| formula | space group | system | method | remark | result |
|---|---|---|---|---|---|
| monoclinic zirconium(IV) oxide | P2<sub>1</sub>/c, monoclinic | complex of yttrium substituting for zirconium and tantalum substituting for zirconium, charge 0, atom: Ta with 7 O at 1.91 to 2.22 Å, part of the defect | r2SCAN ΔSCF | such values missed their lab check, which had only other elements; the frozen core may make Ta's shifts 10 to 20% too large | Ta 4f BE shift referenced to the tantalum-on-zirconium defect with charge +1 -0.25 eV; initial-state contribution to the Ta 4f core-level shift relative to substitutional Ta on the Zr site in charge state +1 -0.27 eV; core-hole screening contribution to the Ta 4f binding-energy shift with respect to substitutional Ta_Zr with charge +1 0.02 eV |
| HfZrO4 | Pc | Si on Hf's site next to Ta on Hf's site, polar orthorhombic phase, Hf and Zr in alternate (001) planes, charge -1, atom: Ta with 7 O at 1.93 to 2.19 Å, part of the defect | r2SCAN ΔSCF | such values missed their lab check, which had only other elements; the frozen core may make Ta's shifts 10 to 20% too large; less sure, as charge may have moved towards the hole | Ta 4f BE shift referenced to the tantalum-on-hafnium defect with charge +1 -1.37 eV; core-hole screening contribution to the Ta 4f binding-energy shift with respect to substitutional Ta_Hf with charge +1 -0.50 eV |